Computed values

FePtPdNi in Pmmm, -1% uniaxial strain along [010] | PBE | DOS near E$_F$ (about ±0.2 eV): 0.798 states/eV per atom | ⟨v$_F$⟩: 3.252 10⁵ m/s | spin polarization P close to the Fermi level: -54.12 % | highest spin moment of any atom: 3.278 Bohr magnetons | E$_{strained}$ − E$_{unstrained}$: 0.483 meV atom⁻¹ | σ$_{uniaxial}$ (tensile > 0): -1.311 GPa
FeNiSe$_2$ in P$\bar{3}$m1 | r²SCAN | DOS near E$_F$ (about ±0.2 eV): 0.999 states/eV per atom | ⟨v$_F$⟩: 2.569 10⁵ m/s
B2 ruthenium monoaluminide in Pm$\bar{3}$m | MACE-MPA-0 (machine-learned potential) (remark: without LO-TO splitting) | highest Γ-point phonon frequency: 287 cm-1
AuAg$_3$Sn$_4$ in C2/m | PET-OMat-S (machine-learned potential) (remark: doubtful: it relaxed to a cell whose proportions differ from the given one's by over 8%) | G$_H$: 15.29 GPa | Young's modulus (Voigt–Reuss–Hill average): 42.21 GPa | Poisson's ratio (Hill): 0.380 | aggregate compressional wave velocity V$_P$: 3.029 km s⁻¹ | transverse elastic wave velocity in the polycrystal: 1.332 km s⁻¹ | Debye temperature (elastic): 155.2 K
bismuth(III) fluoride in Pm$\bar{3}$m | PBEsol | calculated lowest direct band-gap energy E$_{dir}$: 2.962 eV
InAlAsSb in R3m | r²SCAN+rVV10 (remark: doubtful: it includes the strain energy of another functional's geometry) | E$_f$: -0.3 eV per atom
In$_3$Au$_5$Se$_4$ in C2/m | MACE-MPA-0 (machine-learned potential) (remark: without LO-TO splitting) | highest Γ-point phonon frequency: 228 cm-1
beta-niobium subnitride, -2.4% isotropic strain within the (0001) plane | WC (remark: doubtful: the k-mesh, or the interpolation on it, may be too coarse) | DOS near E$_F$ (about ±0.2 eV): 0.365 states/eV per atom
fcc titanium | GFN1-xTB (tight binding) | G$_H$: 61.65 GPa | Young's modulus (Voigt–Reuss–Hill average): 163.1 GPa | elastic constant C$_{11}$: 222.6 GPa | elastic constant C$_{12}$: 118.5 GPa | elastic constant C$_{44}$: 69.02 GPa | Poisson's ratio (Hill): 0.323 [expt.: Ti (P63/mmc): Young's modulus = 103 GPa (298 K, wire); Ti (hcp, P63/mmc): Poisson's ratio = 0.34; Ti (phase not stated): shear modulus = 44 GPa (298 K, from measured Young's modulus and Poisson's ratio, impulse excitation)]
aurous chloride, nanosheet, isotropic in-plane strain of +0.5% | WC | harmonic average of the effective mass of holes over crystal directions: 0.543 m₀
PtTeSe in P3m1 | PET-MAD-S 1.6 (machine-learned potential) (remark: doubtful: it includes the strain energy of another functional's geometry) | E$_f$: -0.4 eV per atom
GeS, sheet, +0.5% biaxial strain in its plane | PBEsol | calculated lowest direct band-gap energy E$_{dir}$: 1.903 eV